Calculated properties

r2SCAN predicts that BaAl₂ZrO₆ (R32) has a volume of 11 Å³ per atom.
LDA predicts that NiTaNbMo3 (Cmm2) has a volume of 15 Å³ per atom.
PBEsol gives ZnInPS (R3m) a volume of 23 Å³ per atom.
PET-OMat-S (machine-learned potential) gives Hg₄As (R3̄m) (remark: doubtful: it relaxed to a cell whose proportions differ from the given one's by over 8%) a volume of 26 Å³ per atom.